{"compound": "ordered InP₀.₅As₀.₅", "space_group": "P4/mmm, no. 123", "method": "mBEEF", "remark": "doubtful: it includes the strain energy of another functional's geometry", "E_form [eV/atom]": 0.01}
{"compound": "Ba₃Sr₃Ca", "space_group": "P6₃/m, no. 176", "method": "DFT-HSE06", "remark": "doubtful: it includes the strain energy of another functional's geometry", "E_form [eV/atom]": 0.02}
{"compound": "SrPtTeO₆", "space_group": "P312, no. 149", "method": "DFT-PBEsol", "E_form [eV/atom]": -1.50}
{"compound": "NbTi₂SiC₄", "space_group": "Pm, no. 6", "method": "DFT-HSE06", "remark": "doubtful: the cells may differ in a second way, such as a distortion that only some of them made, so their differences needn't come from the stated change", "E_form [eV/atom]": -0.15}
{"compound": "ordered Ba₃Mo₀.₅W₀.₅O₆", "space_group": "R3̄, no. 148", "method": "DFT-r2SCAN", "E_form [eV/atom]": -2.85}
{"compound": "Fe3Co2Pt", "space_group": "P-3m1", "method": "SevenNet-l3i5 (machine-learned potential)", "E_form [eV/atom]": -0.17}
{"compound": "ordered CaZn₀.₅Cd₀.₅As₀.₂₅P₀.₇₅", "space_group": "Pm, no. 6", "method": "DFT-r2SCAN", "E_form [eV/atom]": -0.85}
{"compound": "Hf₅C₄N", "space_group": "C2/m, no. 12", "method": "GAM", "remark": "doubtful: it includes the strain energy of another functional's geometry", "E_form [eV/atom]": -0.52}
{"compound": "Ag₅Al₂", "space_group": "I4/mmm, no. 139", "method": "DFT-HSE06", "remark": "doubtful: it includes the strain energy of another functional's geometry", "E_form [eV/atom]": -0.04}
{"compound": "CsMnInCl6", "space_group": "P312", "method": "r²SCAN+rVV10", "remark": "doubtful: it includes the strain energy of another functional's geometry", "E_form [eV/atom]": -1.76}
{"compound": "ordered Hg₀.₂₅Zn₀.₇₅S", "space_group": "Amm2, no. 38", "method": "PBEsol+D3", "remark": "doubtful: it includes the strain energy of another functional's geometry", "E_form [eV/atom]": -0.70}
{"compound": "ScTi₃AsP", "space_group": "Amm2, no. 38", "method": "DFT-r2SCAN", "E_form [eV/atom]": -1.09}